DFT results

Ni2PdSb (I4/mmm) by DFT (r2SCAN) -> density 10.35 g/cm³, cohesive energy 4.12 eV/atom, states at Fermi level 0.353 per eV per atom
SbTa<sub>2</sub>Te<sub>6</sub>Ti (Fmm2) by r2SCAN+rVV10 -> density 9.04 g/cm³, energy above competing phases 35 meV/atom, cohesive energy 4.41 eV/atom
AsLaP<sub>2</sub>Si (Pna2<sub>1</sub>) by DFT (r2SCAN) -> density 4.43 g/cm³, energy above competing phases -33 meV/atom, cohesive energy 4.53 eV/atom
GaMo<sub>2</sub>Nb (F-43m), spin-restricted by DFT (r2SCAN) -> density 9.24 g/cm³, cohesive energy 5.10 eV/atom, states at Fermi level 1.089 per eV per atom
YScH (P63/mmc) by DFT (r2SCAN) -> density 3.69 g/cm³, energy above competing phases 71 meV/atom, cohesive energy 3.82 eV/atom, states at Fermi level 0.72 per eV per atom
Ba<sub>2</sub>InO (Cmcm) by r2SCAN+rVV10 -> density 5.86 g/cm³, energy above competing phases 96 meV/atom, cohesive energy 4.10 eV/atom, states at Fermi level 0.31 per eV per atom
Al4GeC4 (P63mc) by DFT (r2SCAN) -> density 3.64 g/cm³, cohesive energy 5.47 eV/atom
Mg3ZnSb8 (C222) by r2SCAN+rVV10 -> density 5.16 g/cm³, energy above competing phases 43 meV/atom, cohesive energy 2.63 eV/atom
NbSiTi<sub>2</sub> (Cmcm) by DFT (r2SCAN) -> density 5.52 g/cm³, energy above competing phases 26 meV/atom, cohesive energy 5.63 eV/atom, states at Fermi level 0.67 per eV per atom
GaMg<sub>6</sub>NaS<sub>8</sub> (Fm-3m) by r2SCANh -> density 2.90 g/cm³, energy above competing phases 43 meV/atom
GeIrV (F-43m) by r2SCAN+rVV10 -> density 10.85 g/cm³, energy above competing phases -87 meV/atom, cohesive energy 6.07 eV/atom
Nb<sub>4</sub>S<sub>3</sub>Se (P-6m2) by DFT-PBEsol -> density 7.21 g/cm³, energy above competing phases 64 meV/atom, states at Fermi level 0.53 per eV per atom
Li3B4C4 (P2/m) by DFT (r2SCAN) -> density 2.05 g/cm³, energy above competing phases 96 meV/atom, cohesive energy 5.74 eV/atom, states at Fermi level 0.21 per eV per atom
Sr2PtAs2 (Cmc21) by r2SCAN+rVV10 -> density 6.82 g/cm³, energy above competing phases 31 meV/atom, cohesive energy 4.40 eV/atom
AgBa<sub>2</sub>H<sub>2</sub>InP<sub>2</sub> (Pmna) by DFT (r2SCAN) -> density 5.28 g/cm³, energy above competing phases 24 meV/atom, cohesive energy 3.29 eV/atom
F<sub>3</sub>N (R-3) by r2SCAN+rVV10 -> density 2.18 g/cm³, energy above competing phases 7 meV/atom, cohesive energy 2.43 eV/atom
O<sub>5</sub>Tm<sub>2</sub>Zr (Cmcm) by r2SCAN0 -> density 7.13 g/cm³, energy above competing phases 43 meV/atom
Ag<sub>3</sub>Au<sub>2</sub>Ba (P6/mmm) by DFT (r2SCAN) -> density 10.53 g/cm³, energy above competing phases 57 meV/atom, cohesive energy 3.26 eV/atom, states at Fermi level 0.49 per eV per atom
BiSnTe (P-3m1) by r2SCAN+rVV10 -> density 7.80 g/cm³, energy above competing phases 44 meV/atom, cohesive energy 2.98 eV/atom, states at Fermi level 0.01 per eV per atom
normal spinel Mg<sub>2</sub>O<sub>4</sub>Ti (Fd-3m) by r2SCAN+U -> density 3.62 g/cm³, energy above competing phases 5 meV/atom [measured: density 3.55 g/cm³ (inverse spinel)]
Li<sub>2</sub>S<sub>3</sub>SeV<sub>2</sub> (Pmc2<sub>1</sub>) by r2SCAN+rVV10 -> density 3.93 g/cm³, energy above competing phases 41 meV/atom, cohesive energy 4.42 eV/atom
Ge3SiS8 (P-4m2) by r2SCAN+rVV10 -> density 3.18 g/cm³, energy above competing phases 38 meV/atom, cohesive energy 3.92 eV/atom
Co3PtH2 (R-3m) by DFT (r2SCAN) -> density 11.95 g/cm³, energy above competing phases 130 meV/atom, cohesive energy 4.04 eV/atom, states at Fermi level 0.52 per eV per atom
AgBa<sub>3</sub>Bi<sub>4</sub>O<sub>12</sub> (I4/mmm) by DFT (r2SCAN) -> density 8.12 g/cm³, energy above competing phases 33 meV/atom, cohesive energy 4.26 eV/atom, states at Fermi level 0.15 per eV per atom